Computed values

Q: What does MACE-MPA-0 (machine-learned potential) give for Nb2HfO6 (space group C2/c)?
A: The bulk modulus is 135 GPa.

Q: What does EAM (force field) give for monoclinic Pd$_{5}$Au intermetallic (space group No. 12)?
A: The bulk modulus is 185 GPa.

Q: What does MACE-MPA-0 (machine-learned potential) give for tetragonal NiCu$_{6}$Al intermetallic (space group No. 123)?
A: The bulk modulus is 135 GPa.

Q: What does GGA-PBEsol give for monoclinic Cs$_{3}$Nb$_{2}$S$_{11}$ (cesium niobium sulfide) (space group No. 15)?
A: The bulk modulus is 11 GPa.

Q: What does rVV10 give for monoclinic C$_{10}$H$_{16}$N$_{2}$O$_{3}$Se$_{4}$ (space group No. 15)?
A: The bulk modulus is 12 GPa.

Task: estimate the r2SCAN meta-GGA result for FePb4 (space group P4/mcc) (on the lattice of FeSn4) (remark: doubtful).
Answer: bulk modulus 101 GPa

Task: estimate the MACE-MPA-0 (machine-learned potential) result for hexagonal FeCoSi (iron cobalt silicide) (space group No. 194).
Answer: bulk modulus 217 GPa

Task: estimate the PET-OMat-S (machine-learned potential) result for cubic TiCo$_{5}$ intermetallic (space group No. 216) (with the lattice vectors of HfCo$_{5}$).
Answer: bulk modulus 137 GPa

Task: estimate the MACE-MPA-0 (machine-learned potential) result for LaCrRh6 (space group P4/mmm).
Answer: bulk modulus 169 GPa

Task: estimate the GGA-PBEsol result for Au2AgSn4 (space group R-3m).
Answer: bulk modulus 80 GPa

Q: What does SevenNet-l3i5 (machine-learned potential) give for tetragonal TiCrFe$_{2}$Ir$_{2}$Al$_{2}$ (space group No. 115) (remark: not the ground state)?
A: The bulk modulus is 218 GPa.

Q: What does r2SCAN meta-GGA give for BaBiN3 (space group Pm-3m)?
A: The bulk modulus is 98 GPa.

Task: estimate the GGA-PBEsol result for trigonal NaLi$_{2}$LaBi$_{2}$ intermetallic (space group No. 164).
Answer: bulk modulus 38 GPa

Task: estimate the EAM (force field) result for orthorhombic Fe$_{5}$Pt$_{6}$Ni intermetallic (space group No. 65).
Answer: bulk modulus 212 GPa

Experimentally, Al (Fm-3m) has a bulk modulus of 72.2 GPa (fcc, 298 K).
Task: estimate the r2SCAN meta-GGA result for fcc Al.
Answer: bulk modulus 93 GPa

Q: What does EAM (force field) give for CoCu8 (space group I4/mmm)?
A: The bulk modulus is 134 GPa.

Q: What does PET-OMat-S (machine-learned potential) give for monoclinic HfV$_{6}$Mn$_{2}$ intermetallic (space group No. 12)?
A: The bulk modulus is 181 GPa.

Task: estimate the MACE-MPA-0 (machine-learned potential) result for trigonal SrHfTeO$_{6}$ (space group No. 149).
Answer: bulk modulus 89 GPa

Q: What does PET-OMat-S (machine-learned potential) give for MgY2Ni4Ge3 (space group P-4m2)?
A: The bulk modulus is 109 GPa.

Q: What does r²SCAN+D3(BJ) give for rhombohedral AsAt$_{3}$ (space group No. 148)?
A: The bulk modulus is 14 GPa.

Q: What does GGA-PBEsol give for tetragonal WNi$_{8}$ intermetallic (space group No. 139)?
A: The bulk modulus is 249 GPa.

Task: estimate the GGA-PBEsol result for NbSe (space group P63/mmc) (on the lattice of NbS).
Answer: bulk modulus 294 GPa

Q: What does PET-OMat-S (machine-learned potential) give for monoclinic BaNb$_{3}$O$_{8}$ (barium niobium oxide) (space group No. 12)?
A: The bulk modulus is 46 GPa.

Task: estimate the r2SCAN meta-GGA result for tetragonal Zr$_{2}$CoIn$_{8}$ intermetallic (space group No. 123).
Answer: bulk modulus 87 GPa